DFT-LDA run on AlHf5 (space group No. 189), with the lattice vectors of Ti5Al finished: density of states within about 0.2 eV of the Fermi energy = 0.593 states/eV per atom
rMS-RPBEl run on InMnNb6 (space group No. 200) finished: density of states within about 0.2 eV of the Fermi energy = 0.650 states/eV per atom
BEEF-vdW run on Ta2TiGe6 (space group No. 21), uniaxial strain ∥ [001]: +2.4%, transverse dimensions constant finished: density of states within about 0.2 eV of the Fermi energy = 0.308 states/eV per atom, uniaxial stress (tension positive) = 7.719 GPa
HSE run on AuW3 (space group No. 223) (remark: doubtful) finished: density of states within about 0.2 eV of the Fermi energy = 0.652 states/eV per atom
GGA-PBEsol run on TaFeBa2O6 (space group No. 123) (remark: not the ground state) finished: density of states within about 0.2 eV of the Fermi energy = 0.241 states/eV per atom, spin polarization P close to the Fermi level = -49.93 %, largest on-site spin moment = 3.323 μ_B
SCAN run on RhTi (space group No. 123) finished: density of states within about 0.2 eV of the Fermi energy = 1.146 states/eV per atom, average Fermi velocity = 3.788 10⁵ m/s
r²SCAN run on Pt3Pd3Rh2 (space group No. 21) finished: density of states within about 0.2 eV of the Fermi energy = 1.823 states/eV per atom
TPSS run on NbTa2N3 (space group No. 174) finished: density of states within about 0.2 eV of the Fermi energy = 0.107 states/eV per atom
r2SCAN-L run on NaZnBiSb (space group I4/mmm) finished: density of states within about 0.2 eV of the Fermi energy = 0.420 states/eV per atom
MS1 run on Au (space group Fm-3m), +2.4% uniaxial strain along [110] finished: density of states within about 0.2 eV of the Fermi energy = 0.281 states/eV per atom, average Fermi velocity = 13.54 10⁵ m/s
GGA-PBEsol run on SnFe6Si (space group No. 123), alternating spin-up and spin-down (100) planes finished: density of states within about 0.2 eV of the Fermi energy = 1.054 states/eV per atom, spin polarization P close to the Fermi level = -6.89 %, largest on-site spin moment = 2.667 μ_B, energy relative to the ferromagnetically initialized state = 91.68 meV per Fe atom
HSE run on Al3Cu2Pt (space group No. 123) finished: density of states within about 0.2 eV of the Fermi energy = 0.188 states/eV per atom
GGA-PBEsol run on Bi2In4Ba (space group No. 12) finished: density of states within about 0.2 eV of the Fermi energy = 0.477 states/eV per atom
DFT-LDA run on Cu7Ag (space group Fm-3m) finished: density of states within about 0.2 eV of the Fermi energy = 0.300 states/eV per atom, VRH shear modulus G = 69.16 GPa, E_Hill = 184.9 GPa, second-order elastic constant C11 = 233.9 GPa, second-order elastic constant C12 = 165.9 GPa, second-order elastic constant C44 = 110.8 GPa
HSE12 run on Ag3Pt3Ru2 (space group No. 25) finished: density of states within about 0.2 eV of the Fermi energy = 0.268 states/eV per atom, spin polarization P close to the Fermi level = -23.57 %, largest on-site spin moment = 2.523 μ_B
optB88-vdW run on Ni4RhTa (space group No. 216), +1% (111) biaxial strain finished: density of states within about 0.2 eV of the Fermi energy = 1.121 states/eV per atom
HISS+SOC run on V3Hf (space group No. 129) (remark: doubtful: it relaxed to a cell whose proportions differ from the given one's by over 8%) finished: density of states within about 0.2 eV of the Fermi energy = 0.999 states/eV per atom
rev-vdW-DF2 run on Pd2V (space group No. 71) finished: density of states within about 0.2 eV of the Fermi energy = 0.830 states/eV per atom, average Fermi velocity = 4.042 10⁵ m/s
r2SCAN+D3(BJ) run on SbP5 (space group Cm), -4.5% biaxial strain in the (001) plane finished: density of states within about 0.2 eV of the Fermi energy = 0.179 states/eV per atom, E(ε) − E(0) = 35.66 meV/atom, mean in-plane stress (negative in compression) = -6.365 GPa
optB88-vdW run on W2MoSe3Te3 (space group No. 156), at 4 gigapascals finished: density of states within about 0.2 eV of the Fermi energy = 0.367 states/eV per atom
EV93 run on Ni5Fe (space group No. 123), +1% (001) biaxial strain finished: density of states within about 0.2 eV of the Fermi energy = 1.176 states/eV per atom, spin polarization P close to the Fermi level = -72.91 %, largest on-site spin moment = 2.679 μ_B
DFT-LDA run on Sn4Si2TeSe (space group No. 187) finished: density of states within about 0.2 eV of the Fermi energy = 0.399 states/eV per atom
GGA-PBEsol run on Ag3PTe4 (space group No. 215) finished: density of states within about 0.2 eV of the Fermi energy = 0.496 states/eV per atom, VRH shear modulus G = 6.30 GPa, E_Hill = 18.15 GPa, second-order elastic constant C11 = 55.88 GPa, second-order elastic constant C12 = 49.73 GPa, second-order elastic constant C44 = 10.14 GPa
HSE run on ZrU2 (space group No. 191) finished: density of states within about 0.2 eV of the Fermi energy = 0.992 states/eV per atom, average Fermi velocity = 3.345 10⁵ m/s